{"compound": "monoclinic Li₅PtN₂", "space_group": "P2/m", "method": "DFT-r2SCAN", "magnetic moment [μ_B/atom]": 0.00}
{"compound": "Y2CuO2", "space_group": "I4/mmm", "method": "DFT-PBEsol", "magnetic moment [μ_B/atom]": 0.00}
{"compound": "tetragonal K₂SrNb₂O₇", "space_group": "I4/mmm", "method": "DFT-HSE06", "magnetic moment [μ_B/atom]": 0.00}
{"compound": "tetragonal LaIr₂Ga₂", "space_group": "I4/mmm", "method": "DFT-PBE", "magnetic moment [μ_B/atom]": 0.00}